Computed values

monoclinic HfO2 [P21/c], Br on O's site, charge +2, spin 1/2, on the O site with 3 Hf at a mean 2.08 Å, about C1 symmetry, nucleus: O with 4 Hf at 2.17 to 2.28 Å, 4.89 Å from the atom with the most spin by r²SCAN on HSE06 geometries (remark: this charge is never the stable one; in a test radical the isotropic part was over 25% off the all-electron value) -> isotropic ¹⁷O hyperfine coupling a -9.11 MHz, axial ¹⁷O hyperfine coupling b (A∥ = a + 2b) -5.29 MHz